DFT results

Within PBEsol on HSE06 geometries, an O vacancy (charge 0; 0.1 Å into the amorphous Al2O3 from the interface; nearest its centre are Zn at 1.2 Å, Al at 1.9 Å and Al at 2.3 Å) in a stack of a-Al2O3 on a-InGaZn4O7 (remark: atoms' shifts narrowly missed their lab check; one small model of the interface; includes a wider rearrangement of the stack) is found to have an initial-state O 1s XPS shift produced by the defect at a single atomic site 2.6 Å from its center of 0.23 eV, an initial-state O 1s XPS shift produced by the defect at a single atomic site 2.7 Å from its center of 0.73 eV, an initial-state contribution to the defect-induced O 1s binding-energy shift ΔEB of an individual atom 2.8 Å from the defect center (algebraically lower of 2 distinct shifts at that distance) of -0.22 eV, a defect-induced initial-state O 1s binding-energy shift for one atom 2.8 Å from the defect center (higher-valued of 2 site types at that distance) of 0.03 eV, an initial-state Al 2p XPS shift produced by the defect at a single atomic site 3.1 Å from its center of -0.42 eV and an initial-state O 1s XPS shift produced by the defect at a single atomic site 3.1 Å from its center of 0.05 eV.
Within r²SCAN, cleavage along the (01-12) plane of aluminum nitride in P6_3mc (wurtzite structure, a corrugated cut whose sides interlock by 0.61 Å, with N outermost on both sides) (remark: this cut was chosen for its relaxed work, and a flat one may break fewer bonds; on a k-mesh that may miss the band edges) is found to have a calculated energy gap Eg with the separation across the cleavage plane rigidly increased by 0.15 Å of 4.79 eV, a calculated energy gap Eg with the separation across the cleavage plane rigidly increased by 0.3 Å of 4.48 eV, a calculated energy gap Eg with the separation across the cleavage plane rigidly increased by 0.45 Å of 4.01 eV, a calculated energy gap Eg with the separation across the cleavage plane rigidly increased by 0.6 Å of 3.44 eV, a calculated energy gap Eg with the separation across the cleavage plane rigidly increased by 0.66 Å of 3.20 eV and a calculated energy gap Eg with the separation across the cleavage plane rigidly increased by 0.8 Å of 2.52 eV.